DFT results

CdSn4Te5 (I4, #79)
functional: PBEsol
bulk modulus: 48 GPa

Y8ZnAl2 (C2/m, #12)
functional: SevenNet-l3i5 (machine-learned potential)
remark: doubtful: it relaxed to a cell whose proportions differ from the given one's by over 8%
bulk modulus: 47 GPa

Sr4CaCdP2Bi2 (P4/mmm)
functional: r2SCAN
bulk modulus: 36 GPa

ordered GaTe0.5Se0.5 (Pnma, #62)
functional: PET-OMat-S+D3(BJ) (machine-learned potential)
bulk modulus: 29 GPa

Zr6AlGaP (P-6)
functional: PBEsol
bulk modulus: 123 GPa

Nb5Co4Ru2Pt (Imm2)
functional: PBEsol
bulk modulus: 242 GPa

Pb3ZnSTe3 (Amm2, #38)
functional: PET-OMAD-S (machine-learned potential)
bulk modulus: 34 GPa

VPt8 (I4/mmm, #139)
functional: MEAM (force field)
bulk modulus: 284 GPa